First-principles data

At the PBEsol level, migration of the gallium interstitial in rhombohedral perovskite LaAlO3 (path: the lowest for long-range travel along one line, charge +3) (remark: rough, as the host's stress is far from linear; a rival form or path lies close; not checked against measurements) shows a migration volume (positive if pressure raises the barrier) of 4.8 Å³, a slope of the migration barrier with tensile biaxial strain in the (001) plane of -237 meV/%, a slope of the migration barrier with tensile strain under uniaxial stress along [100] (minimum over orientations) of -288 meV/% and a slope of the migration barrier with tensile strain under uniaxial stress along [100] (maximum over orientations) of 165 meV/%.
At the PBEsol level, the band of the umbrella of CH3 bonded to Sn (2 modes per cell) at the reacting site after the step O-SnMe3* + H2O → O-SnMe2(OH)* + CH4 (earlier: SnMe4 binds at O-H and loses Me as CH4) on amorphous InGaZnO4 with a surface OH density of 6.9 nm⁻² (A_cell = 1.2 nm²) (remark: such values missed their lab check in r2SCAN+rVV10; one small patch, and a learned potential made the glass; another conformer than in r2SCAN+rVV10; the product may have lower forms) shows a harmonic wavenumber (intensity-weighted mean) of 1152 cm-1.
According to PBEsol, Rh diffusion in bulk hcp Ru (remark: the same calculation in r2SCAN missed its lab check) has a migration barrier of the pair of substitutional Rh and a vacancy on Ru sites of 2.47 eV.
At the PBE0-D3(BJ)//ωB97X-D3(BJ) level, the gas-phase reaction RuCl4 + H2O2 → Ru(OOH)Cl3 + HCl (remark: the same calculation in ωB97M-V missed its lab check on transition metals' reaction enthalpies; a ground state's spin is unsure) shows a reaction enthalpy at 298 K of -1.6 kJ/mol.